Simulation summary

Hf2TiMoN2(0 1 0) surface (Amm2) (thickness t = 11.2 Å) was studied in DFT (PBEsol), where its surface energy equals 2.7 J/m². Within DFT (PBEsol), the (100) surface of ScFeSi (I4/mmm) (3.8 Å film) is found to have a surface energy of 2.3 J/m². Sc2Ir6B(1 1 1) surface (Fm-3m) (thickness t = 13.8 Å) was studied in DFT (PBEsol), where its surface energy equals 2.7 J/m². Within DFT (r2SCAN), the (11-20) surface of ZrNb2MoN4 (P3m1) (6.0 Å film) is found to have a surface energy of 2.2 J/m². The (11-20) surface of CoNi3Cu3 (R3m) (6.2 Å film) was studied in DFT (PBEsol), where its surface energy equals 2.4 J/m². The (110) surface of Ti2ZnAl (P4/mmm) (9.9 Å film) was studied in DFT (PBEsol), where its surface energy equals 1.9 J/m². Within PET-OMat-S (machine-learned potential), SrPdMnGe2(1 0 0) surface (I-4m2) (thickness t = 4.3 Å) is found to have a surface energy of 0.9 J/m². Within DFT (PBEsol), the (11-20) surface of Co3Pd2Ni3 (R3m) (6.4 Å film) is found to have a surface energy of 2.3 J/m². Within DFT (PBEsol), BaPd2InAl(1 0 0) surface (P4/nmm) (thickness t = 4.6 Å) is found to have a surface energy of 0.8 J/m². Within DFT (r2SCAN), LaCo4B4(0 0 1) surface (P42/n) (thickness t = 5.6 Å) is found to have a surface energy of 2.6 J/m². The (001) surface of NbRh (P2/m) (4.5 Å film) was studied in DFT (r2SCAN), where its surface energy equals 2.2 J/m². Within DFT (PBEsol), the (10-10) surface of Ti2Si (P63/mmc) (11.4 Å film) is found to have a surface energy of 2.6 J/m².